hydrogen-terminated Si(001)-2×1 surface, reaction BH3(g) + H* → BH2* + H2(g) (exchange with a surface group; the two bonds swap partners) at a surface Ge atom next to Ge, lateral cell area of 2.36 nm² by RPBE//r2SCAN+rVV10 (remark: not checked against measurements) -> reaction energy from separated reactants to separated products -0.16 eV
surface reaction Cp_ad → cyclo[CCHCHCHCH]_ad + H_ad on NiSi(111) terminated by Ni and Si by RPBE//rev-vdW-DF2 (remark: not checked against measurements) -> reaction energy E_rxn, non-interacting separate adsorbates 0.14 eV
clean tungsten (110) surface, reaction [S]* + Ru(EtCp)2 → EtCp* + [S]Ru(EtCp)* (Ru(EtCp)2 = bis(ethylcyclopentadienyl)ruthenium) at a full inhibitor layer of butanethiol (bound by BuSH → C4H9* + S* + ½ H2; 2.7 per nm²), slab cell with a surface area of 1.48 nm² by optB88-vdW//r2SCAN+rVV10 (remark: not checked against measurements; a product has no bond to the surface, and might desorb; the separated products may be too high) -> reaction energy from the separated reactants to the separated products 5.75 eV
Langmuir–Hinshelwood step Al(CH₃)₂* + MoOCl₄* → Al(CH₃)₂Cl* + MoOCl₃* on Mo(321) by r2SCAN+rVV10//rev-vdW-DF2 (remark: this method puts whole depositions too far uphill) -> reaction energy E_rxn, non-interacting separate adsorbates -1.09 eV
reaction Ti(NH3)CpCl3* → TiCpCl3* + NH3* on N/Ti-terminated TiN(100) by optB88-vdW//rev-vdW-DF2 (remark: this method puts whole depositions too far uphill) -> reaction energy E_rxn, non-interacting separate adsorbates 0.06 eV
SiCH₃* + H* → Si* + CH₄* on IrSi(011) (Si termination, cell with b < a < c) by r2SCAN+rVV10//rev-vdW-DF2 (remark: not checked against measurements) -> reaction energy E_rxn, non-interacting separate adsorbates 0.62 eV
hydrogenated amorphous silicon carbonitride (SiCN:H) with 39% H (modelled as Si36N22C28H54), reaction Si-N + HCl → Si-Cl + H-N of one molecule with one Si-N bond, lowest found in a search over such bonds by r2SCAN on r2SCAN+rVV10 geometries (remark: the same calculation in r2SCAN+rVV10 missed its lab check on reaction energies; the glass is a bond-switching model) -> E(product) − E(empty glass) − E(free molecule) -1.47 eV
the reaction Ru(CH2CHCHCH2)(PhEt)* + O* → Ru(CH2CHCHCH)(PhEt)* + OH* on Ru(10-11), PhEt: ethylbenzene by r2SCAN+rVV10//rev-vdW-DF2 (remark: this method puts whole depositions too far uphill) -> reaction energy E_rxn, non-interacting separate adsorbates 0.50 eV
reaction CCHCH₂CCCH₂CH₂CO* + O* → CCHCHCCCH₂CH₂CO* + OH* on the Ir(211) surface by optB88-vdW//rev-vdW-DF2 (remark: not checked against measurements) -> reaction energy E_rxn, non-interacting separate adsorbates -0.32 eV
otherwise H-terminated Si(001)-(2×1) with nonrebonded SB steps, reaction GeH3* + H* → GeH2* + H2(g) (elimination from an adsorbed fragment; the group's H leaves with the other site's H) at two neighbouring atoms of a step's edge (Si-GeH3 and Si-H), lateral cell area of 4.73 nm² by rev-vdW-DF2//r2SCAN+rVV10 (remark: not checked against measurements) -> best-site reaction energy, products separated 0.88 eV
otherwise H-covered Ge(001)-2×1, reaction Si2H5* → SiH* + SiH4(g) (elimination from an adsorbed fragment; the group's SiH3 leaves with one of its own H atoms) at the two atoms of one dimer (Ge-Si2H5 and Ge-H), 2.56 nm² cell by rev-vdW-DF2//r2SCAN+rVV10 (remark: not checked against measurements) -> E_rxn to fully separated products 1.78 eV, energy of reaction to the adsorbed products (desorption not included) 1.56 eV, energy cost of desorbing the gaseous product from the surface 0.22 eV
amorphous SiO2 with 4.1 OH per nm², reaction [C7H17NO2Si]H* + MoCl5 → [C7H17NO2Si]MoCl4* + HCl at a full inhibitor layer of (3-aminopropyl)triethoxysilane (bound by APTES + H* → SiC7H18NO2* + C2H6O; 1.4 per nm²), less one molecule per cell,, 1.45 nm² cell by r2SCAN+rVV10 (remark: not checked against measurements; one patch of a glass that a learned potential made; the separated products may be too high; the slab has a lower form) -> reaction energy from the separated reactants to the separated products -0.11 eV
CH₃C(CH₂)(CH₃)N* → CH₃C(CH₂)CH₃* + N* on the Al-terminated Al₃Ta(110) surface by RPBE//rev-vdW-DF2 (remark: not checked against measurements) -> reaction energy E_rxn, non-interacting separate adsorbates 0.03 eV
PtCl₂* + H* → PtCl* + HCl* on the Si-terminated PtSi(011) surface (b < a < c) by RPBE//rev-vdW-DF2 (remark: this method puts whole depositions too far uphill) -> reaction energy E_rxn, non-interacting separate adsorbates 1.21 eV
AlAs(110) surface without adsorbates, reaction CBr4(g) → CBr3* + Br* (dissociative adsorption; CBr3 goes to the As atom and Br to the Al atom) at two bonded surface atoms (bare Al and bare As), lateral cell area of 1.36 nm² by ωB97M-V//r2SCAN+rVV10 (remark: not checked against measurements) -> reaction energy from separated reactants to product -2.77 eV
elementary step AlH(N(CH₃)₃)* → AlH* + N(CH₃)₃* over the Al/Rh-terminated RhAl(110) slab by RPBE//rev-vdW-DF2 (remark: this method puts whole depositions too far uphill) -> reaction energy E_rxn, non-interacting separate adsorbates 0.44 eV
CH₂NH₂* → CHNH₂* + H* on the Al-terminated Al₃Ti(110) surface by RPBE//rev-vdW-DF2 (remark: not checked against measurements) -> reaction energy E_rxn, non-interacting separate adsorbates 1.03 eV
bare Cu(111), reaction Hf(NEtMe)4 → C12H31HfN4* + H* (by C-H scission; Hf(NEtMe)4 = tetrakis(ethylmethylamido)hafnium) at a full inhibitor layer of butanethiol (bound by BuSH → C4H9S* + ½ H2; 6.1 per nm²), less one molecule per cell,, 1.48 nm² cell by optB88-vdW//r2SCAN+rVV10 (remark: not checked against measurements; a surface atom is drawn up, over an unknown barrier) -> reaction energy from the separated reactants to the adsorbed products 0.98 eV
amorphous HfO₂ with 6.7 OH per 100 Å² of surface, reaction OH* + toluidine → C7H8N* + H2O (toluidine = p-toluidine), slab cell with a surface area of 1.19 nm² by ωB97M-V//r2SCAN+rVV10 (remark: not checked against measurements; one patch of a glass that a learned potential made) -> reaction energy from the separated reactants to the adsorbed products -0.45 eV, reaction energy from the separated reactants to the separated products 0.43 eV, ΔE_rxn (separated reactants → separated products, surface annealed) 0.17 eV, reaction energy for desorption of the gaseous product 0.89 eV
bond-breaking step HCOOH* → HCOO* + hydrogen adatom on rhodium (111) with a preadsorbed CO density of 6.0 nm⁻², lateral cell area: 1.01 nm² by r2SCAN+rVV10//rev-vdW-DF2 (remark: not checked against measurements; the slab's lower magnetic state isn't used) -> reaction energy E_rxn, non-interacting separate adsorbates -0.52 eV
amorphous Si₃N₄ with surface densities of 4.3 NH₂ and 4.3 NH per nm², reaction N-H* + RuCp2 → N-Ru(C5H5)* + CpH (RuCp2 = bis(cyclopentadienyl)ruthenium), slab cell with a surface area of 1.16 nm² by r2SCAN+rVV10 (remark: not checked against measurements; its edge-sharing tetrahedra may be unusually reactive; one patch of a glass that a learned potential made; the slab has a lower form) -> reaction energy from the separated reactants to the adsorbed products 0.98 eV, reaction energy from the separated reactants to the separated products 1.96 eV, reaction energy for desorption of the gaseous product 0.98 eV
COOH* fragmentation step giving CO* + OH* on an Ni(111) slab by optB88-vdW//rev-vdW-DF2 (remark: not checked against measurements) -> reaction energy E_rxn, non-interacting separate adsorbates -1.07 eV
hydroxylated m-ZrO₂(1̄11) with 4.5 bridging OH/nm², reaction O-H* + HfCp(OMe)3 → O-Hf(C5H5)(OMe)2* + MeOH (HfCp(OMe)3 = (cyclopentadienyl)trimethoxohafnium), slab cell with a surface area of 1.33 nm² by r2SCAN+rVV10 (remark: not checked against measurements) -> reaction energy from the separated reactants to the adsorbed products -3.12 eV, reaction energy from the separated reactants to the separated products -2.56 eV, reaction energy for desorption of the gaseous product 0.56 eV
non-crystalline Si₂N₂O, reaction Si-O + H2O → Si-OH + H-O of one molecule with one Si-O bond, mean from a sample of 3 typical bonds by rev-vdW-DF2 on r2SCAN+rVV10 geometries (remark: the same calculation in r2SCAN+rVV10 missed its lab check on reaction energies; a learned potential made the glass; at some sites the attacked bond doesn't fully break) -> E(product) − E(empty glass) − E(free molecule) 1.33 eV